Calculations on a Zn atom (with a share of the trapped electrons; neighbours O at 2.01, 2.03 and 2.05 Å; nearest metal In at 2.70 Å; 3.5 Å from the defect) at interstitial H (charge -1; as a hydroxyl; nearest metals Ga at 2.3 Å, Ga at 2.4 Å, Ga at 2.5 Å, In at 2.5 Å and In at 2.8 Å) in amorphous indium gallium zinc oxide with an atomic ratio of In:Ga:Zn = 2:3:1 with DFT-r2SCAN (remark: a learned potential made the glass; it may ionize in a larger cell; metals trap two of the electrons, and in HSE06 such forms are almost never as stable as charge +1) yield a Δn_s in the atomic sphere relative to the same atom without the defect of 0.07.
With DFT-r2SCAN, we obtain for an In atom (bonded to 6 O at 2.13 to 2.47 Å) in amorphous indium gallium zinc oxide with an atomic ratio of In:Ga:Zn = 5:1:3 (defect-free, melt-quenched sample 4) (remark: such values missed their lab check, which had only other elements; a learned potential made the glass) a ¹¹⁵In nuclear quadrupole coupling constant (C_Q) of 228 MHz and a quadrupolar asymmetry of 0.45.
With r2SCAN ΔSCF on r2SCAN+rVV10 geometries, we obtain for a surface O atom (bonded to 3 Ti; 2.4 Å below the surface's top heavy atom; one of 12 alike) of chlorinated rutile TiO2(110), with 2.6 terminal Cl and 2.6 bridging Cl per nm² (remark: its lab check passed, but had no case like this) an O 1s binding energy (referenced to the vacuum level, calibrated to one measured line) of 536.58 eV, an O 1s CLS relative to the substrate component of 0.01 eV, an O 1s initial-state shift vs. the substrate line of -0.11 eV and a final-state (screening) contribution to the O 1s binding energy shift from the substrate line of 0.12 eV.
With HSE06-D3(BJ)//r2SCAN+rVV10, we obtain for the reaction [C2H3O2]* + Ru(dmbd)(CO)3 → [C2H3O2]Ru(dmbd)(CO)2* + CO (Ru(dmbd)(CO)3 = tricarbonyl(2,3-dimethylbutadiene)ruthenium) at a full inhibitor layer of acetic acid (bound by AcOH + OH* → C2H3O2* + H2O; 3.4 per nm²) on amorphous SiO2 surface bearing 4.1 OH groups per nm² (simulation cell cross-section 1.45 nm²) (remark: not checked against measurements; an unconfirmed saddle; one patch of a glass that a learned potential made; the slab has a lower form) a transition-state energy relative to the separated reactants of 1.01 eV and an activation barrier from the adsorbed state of 1.79 eV.
With DFT-r2SCAN, we obtain for an In atom (bonded to 5 O; 3.56 Å from the defect) at an O vacancy holding two H (charge 0; as two H on metals; the missing O was bonded to 1 In, 1 Ga and 1 Zn; nearest metals Ga at 2.0 Å, Zn at 2.2 Å, In at 2.2 Å, Ga at 3.0 Å and Zn at 3.7 Å) in low-density amorphous InGaZnO4 (4.75 g/cm³) (remark: such values missed their lab check, which had only other elements; a learned potential made the glass) a ¹¹⁵In nuclear quadrupole coupling constant (C_Q) of 363 MHz and a quadrupolar asymmetry of 0.20.
With LDA on r2SCAN+rVV10 geometries, we obtain for an m-ZrO2 (-111) slab in vacuum (P21/c, 10 cation layers) (no adsorbates) (remark: not checked against measurements) a surface energy (mean of both faces) of 1.29 J m-2, an energy measured from that of the bulk P21/c monoclinic structure of 179.0 meV per cation and a magnitude of the vacuum potential step across the slab of 0.00 eV.
Calculations on scission of surface-bound SiICH2CHCH2 into surface-bound CH2CHCH2 and SiI on the Ni/Si termination of NiSi(111) with harmonic transition-state theory on optB88-vdW//rev-vdW-DF2 (remark: the same calculation in rev-vdW-DF2 missed its lab check on barriers) yield a log10 k_b (s⁻¹ per site, unit coverages) at 300 °C of 0.2.
Calculations on an isolated pair of neutral N and Tc atoms (lowest electronic state found, relative to the separate atoms) with scalar-relativistic Hartree-Fock (remark: not checked against measurements) yield a V(r = 0.15 Å) of 9899.7 eV, a V(r = 0.2 Å) of 5839.5 eV, a V(r = 0.25 Å) of 3691.4 eV, a V(r = 0.3 Å) of 2418.3 eV, a V(r = 0.35 Å) of 1642.0 eV and a V(r = 0.4 Å) of 1154.9 eV.
With rev-vdW-DF2, we obtain for a C5H4Me adsorbate layer on the (211) facet of Rh (cell cross-section 1.78 nm^2) (remark: not checked against measurements) an average formation energy per adsorbate at a coverage of 0.6 nm⁻², relative to gas-phase CH4 and H2 of 3.89 eV, an average formation energy per adsorbate at a coverage of 1.1 nm⁻², relative to gas-phase CH4 and H2 of 3.92 eV, an average formation energy per adsorbate at a coverage of 1.7 nm⁻², relative to gas-phase CH4 and H2 of 4.02 eV, an average formation energy per adsorbate at a coverage of 2.2 nm⁻², relative to gas-phase CH4 and H2 of 4.07 eV, an average formation energy per adsorbate at a coverage of 2.8 nm⁻², relative to gas-phase CH4 and H2 of 4.43 eV and an average formation energy per adsorbate at a coverage of 3.4 nm⁻², relative to gas-phase CH4 and H2 of 4.79 eV.
Calculations on a self-supporting film (orientation (10-10), thickness 0.74 nm) of vanadium disilicide (VSi2) in No. 180 (11-layer slab, Si-terminated on both sides, outermost Si–Si interlayer spacing 0.64 Å before relaxation, transport along [1-210] at 300 K) with PBEsol on rescaled r2SCAN geometries (remark: not checked against measurements) yield a ballistic conductance normalised to width of 2.53 G₀/nm, a Sharvin conductance per unit area of 0.264 ×10¹⁵ S/m², a ballistic conductance per unit area relative to bulk of 0.615 and a conductivity ratio σ/σ_bulk assuming equal, constant relaxation times of 0.514.
With r2SCAN+rVV10//rev-vdW-DF2, we obtain for the reaction CH3* + O* → CH2* + OH* on the Ir(211) surface (remark: not checked against measurements) a reaction energy relative to isolated adsorbed species, without coadsorbate interactions of -0.16 eV.
Calculations on the point defect Se_Ge in germanium (Ge) (total spin moment of 1 μB in the +1 charge state and 0 μB in the 0 charge state) with DFT-HSE06 (remark: such values missed their lab check) yield an emission linewidth at 0 K for electron capture by the +1 charge state of 0.03 eV and a luminescence band width at 0 K for capture of a hole by the defect with charge 0 of 0.04 eV.
Calculations on NiAs-type IrSb (r2SCAN lattice parameters and atomic positions) with r2SCAN + Boltzmann transport with a constant mean free path (remark: this method missed its lab check; the lattice has imaginary phonons at 295 K in one or more functionals; a component's sign depends on the scattering that is assumed; the bands' parts of the mean Hall coefficient nearly cancel, so unequal scattering could change even its sign) yield an ordinary Hall coefficient for B ∥ a and ω_cτ ≪ 1 at 295 K (R_H < 0 for electrons) of -0.366 ×10⁻¹⁰ m³/C, a low-field ordinary Hall coefficient R_H at 295 K for B ∥ c of 0.996 ×10⁻¹⁰ m³/C and an ordinary Hall effect (OHE) coefficient averaged over orientations at 295 K (weak field, negative for electrons) of 0.088 ×10⁻¹⁰ m³/C.
With HSE06 on r2SCAN geometries, we obtain for an O atom (of a hydroxyl; neighbours Zn at 1.99 Å (which has 4 O), Zn at 2.01 Å (4 O), Zn at 2.02 Å (4 O); H at 0.995 Å; 1.0 Å from the defect) at interstitial H (charge +1; as a hydroxyl; nearest metals Zn at 2.5 Å, Zn at 2.5 Å, Zn at 2.5 Å, Zn at 2.6 Å and Zn at 2.7 Å) in amorphous In-Zn-O with In:Zn = 1:3 (remark: such values missed their lab check; a learned potential made the glass) a ¹⁷O NMR quadrupolar coupling parameter C_Q of -4.31 MHz and a quadrupolar asymmetry of 0.62.
Calculations on the point defect P_Te in α-tellurium dioxide with DFT-HSE06 (remark: not checked against measurements) yield a most positive thermodynamically stable charge state of 1 e and a minimum stable charge state of -1 e.
With DFT-r2SCAN, we obtain for a Ga atom (bonded to 5 O; 3.06 Å from the defect) at interstitial H (charge +1; as a hydroxyl; nearest metals Ga at 2.5 Å, Ga at 2.7 Å, Ga at 2.8 Å, Ga at 2.8 Å and Ga at 2.8 Å) in a-Ga2O3 (remark: such values missed their lab check; a learned potential made the glass; the sign means little, as η is near 1) a gallium-71 quadrupolar coupling C_Q of 10.8 MHz and a quadrupolar asymmetry of 0.95.
With HSE06-D3(BJ)//r2SCAN+rVV10, we obtain for the etch step (*Ge)SiCl3 → *GeCl + SiCl2(g) (SiCl2 leaving; once the site has reacted with 2 Cl2; Ge in place of two of the site's Si neighbours) on Si(100)-(2×1):Cl with one Cl on each dimer atom (1.18 nm^2 surface supercell) (remark: r2SCAN+rVV10 missed its lab check on desorption; includes the strain of a crowded layer) an E_rxn to the isolated products of 1.39 eV and a product desorption energy of 0.35 eV.
With DFT-PBEsol, we obtain for the band of the umbrella of SiH3 bonded to Si (2 modes per cell) at the reacting site after the step Si2H6(g) → SiH3* + SiH3* (at the two atoms of one dimer (bare Si and bare Si)) on (001)-oriented Si0.5Ge0.5 (2×1 surface, H-capped apart from the active site) (supercell cross-section 2.5 nm²) (remark: not checked against measurements; the product may have lower forms) an infrared intensity per cell for polarization perpendicular to the surface of 170 km/mol.
Calculations on a Hf atom (bonded to 1 H at 1.93 Å and 6 O at 1.96 to 2.42 Å; bonded to the added H; 1.4 Å into the amorphous HfO2 from the interface) at interstitial H (charge -1; 3.0 Å into the amorphous HfO2 from the interface) in a stack of amorphous HfO2/amorphous SiO2 heterostructure with DFT-HSE06 (remark: one small model of the interface) yield a hafnium partial atomic charge (IAO scheme, ground state) of 1.49 e.
With optB88-vdW//rev-vdW-DF2, we obtain for an adlayer of NH on Ni(111) (0.85 nm² cell) (remark: not checked against measurements) an average formation energy per adsorbate at a coverage of 1.2 nm⁻², relative to gas-phase NH3 and H2 of -0.26 eV, an average formation energy per adsorbate at a coverage of 4.7 nm⁻², relative to gas-phase NH3 and H2 of -0.21 eV, an average formation energy per adsorbate at a coverage of 7.1 nm⁻², relative to gas-phase NH3 and H2 of -0.02 eV and an average formation energy per adsorbate at a coverage of 9.4 nm⁻², relative to gas-phase NH3 and H2 of 0.09 eV.
With LC-ωPBE-D3(BJ)/SMD//B3LYP-D4, we obtain for the aqueous oxidation of the Ge-Sn bond of GeH2(OH)-SnH3 (a cluster model of GeSn) by HO2⁻ (3 further explicit waters, etchant at 1 mol/L, one-step oxidation) (remark: this method missed its lab check) an activation free energy at 25 °C (largest rise from the reactants or any earlier minimum) of 92.7 kJ mol⁻¹ and a log10 of the Eyring rate constant per bond (s⁻¹) at 25 °C and 1 M etchant of -3.4.
Calculations on an inhibitor layer of imidazole (bound by imidazole → C3H3N2* + ½ H2) on bare TiN(100) slab (simulation cell cross-section 1.78 nm²) with r2SCAN+rVV10 (remark: this method missed its lab check on layers' densities and losses) yield a θ_sat, until sites run out or further molecules gain over 0.6 eV less than the first of 3.9 molecules per nm².
With RPBE//rev-vdW-DF2, we obtain for CH2CCH2 adsorbed on N-terminated ε-TaN(10-11) (remark: the same calculation in rev-vdW-DF2 missed its lab check) a binding energy to the surface (negative if bound) of -2.33 eV and a reaction energy of formation from gaseous CH4 and gaseous H2 of 2.52 eV.
Calculations on Co on Ti's site in tetragonal BaTiO3 in P4mm with r2SCAN with HSE06 band edges (remark: the perfect host is probably unstable at 0 K; a charge may not be stable; the carriers may be the host's own; this method missed its lab check) yield a most positive thermodynamically stable charge state of 3 e.